First-principles data

formula & symmetry & system & functional & result \\
\hline
monoclinic Sn2PbGeSe8 & No. 10 & +3% [100]/[010] shear strain & rVV10 & density of states within about 0.4 eV of the Fermi energy 0.554 states/eV per atom; strain energy per atom 1.526 meV/atom; τ 0.603 GPa \\
CaAgF4 & I4/mcm & - & HSE06 & density of states within about 0.4 eV of the Fermi energy 0.427 states/eV per atom \\
tetragonal TiGaSb & No. 129 & - & r²SCAN & density of states within about 0.4 eV of the Fermi energy 0.745 states/eV per atom \\
orthorhombic NaLi2Se8S & No. 44 & - & MS1 & density of states within about 0.4 eV of the Fermi energy 0.279 states/eV per atom \\
HfZrTiTe5S & P1 & - & r²SCAN+D3(BJ) & density of states within about 0.4 eV of the Fermi energy 0.350 states/eV per atom; highest zone-center phonon frequency of the computed cell 289.4 cm-1; mixing energy relative to HfZrTiS6 and HfZrTiTe6 in the P312 structure 10.84 meV/atom \\
Au3Ag & Cmmm & - & HSE06 & density of states within about 0.4 eV of the Fermi energy 0.255 states/eV per atom \\
orthorhombic CoNiGaHg & No. 47 & - & HSE06 & density of states within about 0.4 eV of the Fermi energy 0.370 states/eV per atom; highest zone-center phonon frequency of the computed cell 256.4 cm-1 \\
monoclinic BaMgPdCd & No. 8 & - & r²SCAN & density of states within about 0.4 eV of the Fermi energy 0.540 states/eV per atom; highest zone-center phonon frequency of the computed cell 254.6 cm-1 \\
hexagonal WRh3 & No. 194 & - & LAK & density of states within about 0.4 eV of the Fermi energy 0.673 states/eV per atom \\
tetragonal Bi3S3Se2 & No. 139 & - & LDA & density of states within about 0.4 eV of the Fermi energy 0.496 states/eV per atom \\
trigonal Cu3CdZn2S6 & No. 156 & - & LDA & density of states within about 0.4 eV of the Fermi energy 0.531 states/eV per atom \\
cubic Nb6BiSb & No. 200 & - & MS1 & density of states within about 0.4 eV of the Fermi energy 0.640 states/eV per atom; mixing energy relative to Nb3Sb and Nb3Bi in the Pm-3n structure 2.750 meV/atom \\